Computed values

When Y₃SnTe₂ (#71) is calculated with r²SCAN+rVV10, the NN Y–Sn separation is 3.02 Å and the NN Y–Te separation is 3.08 Å.

We ran hybrid DFT (HSE06) on CuPtPS₂ (#36) and found that its calculated VBM–CBM gap is 0.71 eV.

When Zr₂VB₆ (#191) is calculated with DFT (r2SCAN), the magnetization M is 0.00 μB per atom.

When CsFePuCl₆ (#5) is calculated with r²SCAN+U+rVV10, the unsigned on-site spin magnetic moment (Fe, w/ SOC) is 3.61 μB, the unsigned on-site spin magnetic moment (Pu, w/ SOC) is 4.53 μB and the net spin magnetisation including spin-orbit coupling is 0.86 μB per formula unit.

We ran DFT (r2SCAN) on Li₃Nb₇O₁₉ (#176) and found that its pressure derivative of the band gap is 15.9 meV/GPa, its calculated ∂Eg/∂(ln V) is -2.92 eV, its calculated direct-gap volume deformation potential aV is -4.46 eV and its modulus of hydrostatic compression is 184 GPa.

When Nb₂OsB₂ (#128) is calculated with DFT (r2SCAN), the stiffness coefficient c11 is 542 GPa, the stiffness coefficient c12 is 155 GPa, the stiffness coefficient c13 is 221 GPa, the stiffness coefficient c33 is 426 GPa, the stiffness coefficient c44 is 190 GPa and the stiffness coefficient c66 is 177 GPa.

We ran r²SCAN+rVV10 on CaSb2F12 (P-1) and found that its effective hole mass for density of states calculations is 34 m_e, its effective density of states at the valence band edge at room temperature is 5e+21 per cm³ and its splitting of the top two valence bands is 0.00 eV.

We ran DFT (r2SCAN) on La₄Rh₇Ga₆ (#229) and found that its average QTAIM atomic volume of La is 19.9 Å³, its average QTAIM atomic volume of Rh is 20.4 Å³ and its average QTAIM atomic volume of Ga is 16.6 Å³.

We ran DFT (r2SCAN) on La₃Cu₄Ag₂ (#12) and found that its average QTAIM atomic volume of La is 23.1 Å³, its average QTAIM atomic volume of Cu is 20.0 Å³ and its average QTAIM atomic volume of Ag is 24.8 Å³.

When Mg₃Al₈ (#12) is calculated with DFT (r2SCAN), the formation energy is 0.03 eV per atom.

When Sc₃Rh₂Ga₉ (#71) is calculated with DFT (r2SCAN), the volume-normalized absorption cross section of a small nanosphere in water (400–700 nm) is 12 μm²/μm³ and the volume-normalized absorption cross section of a small nanosphere in water (700–1350 nm) is 3.6 μm²/μm³.

We ran r²SCAN+U on NiScGaO₄ (#74) and found that its calculated smallest valence-to-conduction band separation at the same k-point is 2.95 eV.

We ran DFT (r2SCAN) on U₂Ni₂₁B₆ (#225) and found that its interband part of Im ε(ω) at a photon energy of 0.5 eV is 57, its interband part of Im ε(ω) at a photon energy of 0.75 eV is 65, its interband part of Im ε(ω) at a photon energy of 1 eV is 58, its interband part of Im ε(ω) at a photon energy of 1.25 eV is 42, its interband part of Im ε(ω) at a photon energy of 1.5 eV is 30 and its interband part of Im ε(ω) at a photon energy of 2 eV is 23.

When SnTe5 (P2/m) is calculated with r²SCAN+rVV10, the reflectance at a wavelength of 450 nm is 76 %, the reflectance at a wavelength of 550 nm is 76 %, the reflectance at a wavelength of 633 nm is 71 % and the reflectance at a wavelength of 650 nm is 70 %.

When Rb₂PaOCl₅ (#107) is calculated with r²SCAN+rVV10 shifted to the HSE06 gap, the n(E ⊥ c) at 589 nm is 1.71 and the real part of the refractive index for E ∥ c at 589 nm is 1.73.

When Ag₅Se (#65) is calculated with DFT (r2SCAN), the ρλ figure of merit along the worst transport axis is 27.2 ×10⁻¹⁶ Ω m².

When Cr2Ni6Ir (Fmmm) is calculated with DFT (r2SCAN), the ωp is 2.75 eV, the Fermi velocity vF (rms) is 1.60 ×10⁵ m/s, the ρ0 × λ is 12.4 ×10⁻¹⁶ Ω m², the smallest intraband plasma frequency is 2.17 eV, the Drude plasma energy (maximum over directions) is 3.07 eV and the product of resistivity and electron mean free path along the most favourable axis is 9.84 ×10⁻¹⁶ Ω m².

We ran r²SCAN+rVV10 on La6Ge2SeS3 (C2/m) and found that its interband part of Im ε(ω) at a photon energy of 3 eV is 6.0 and its interband part of Im ε(ω) at a photon energy of 5 eV is 6.5.

We ran DFT (r2SCAN) on Y₂Au₃Ga₄Al (#115) and found that its number of 4p electrons per gallium atom in filled states is 2.5, its normalized first moment of the occupied Ga 4p projected density of states about EF is -3.38 eV, its number of 3p electrons per aluminum atom in filled states is 2.2 and its normalized first moment of the occupied Al 3p projected density of states about EF is -4.08 eV.

We ran hybrid DFT (HSE06) on Fr5IrO6 (C2/m) and found that its calculated smallest valence-to-conduction band separation at the same k-point is 0.90 eV.

We ran r²SCAN+rVV10 on gold(I) fluoride (#11) and found that its stiffness coefficient c11 is 35.9 GPa, its stiffness coefficient c12 is 61.1 GPa, its stiffness coefficient c13 is 35.3 GPa, its stiffness coefficient c22 is 202 GPa, its stiffness coefficient c23 is 75.6 GPa and its stiffness coefficient c33 is 82.6 GPa.

When Ba₂V(BO₃)₂ (#12) is calculated with r²SCAN+U, the stiffness coefficient c11 is 245 GPa, the stiffness coefficient c12 is 88.5 GPa, the stiffness coefficient c13 is 39.5 GPa, the stiffness coefficient c22 is 238 GPa, the stiffness coefficient c23 is 64.6 GPa and the stiffness coefficient c33 is 97.8 GPa.

When Rb3NaHg2H8 (P-3m1) is calculated with DFT (r2SCAN), the average QTAIM atomic volume of Rb is 29.4 Å³, the average QTAIM atomic volume of Na is 10.3 Å³, the average QTAIM atomic volume of Hg is 30.5 Å³ and the average QTAIM atomic volume of H is 13.1 Å³.

When Ho₃Rh₃Ga₈ (#71) is calculated with DFT (r2SCAN), the reflectance at a wavelength of 450 nm is 50 %, the reflectance at a wavelength of 550 nm is 51 %, the reflectance at a wavelength of 633 nm is 53 % and the reflectance at a wavelength of 650 nm is 52 %.